According to GGA-PBEsol, the (11-20) surface of MgCdZn2Te4 [P3m1] (11.0 Å film) has a conduction band minimum below the vacuum level of 3.56 eV.

According to HSE06, the (110) surface of Y3CuO6 [P-1] (11.5 Å film) has a conduction band minimum below the vacuum level of 4.31 eV.

According to AM05, KScSeTe (11-20) [R3m] (6.1 Å thick film) has a conduction band minimum below the vacuum level of 3.00 eV.

According to r2SCAN+D3(BJ), a two-dimensional (2D) nanosheet of GaAl2Te3 [C2/m] (layer number N = 1) has a conduction band minimum below the vacuum level of 3.16 eV.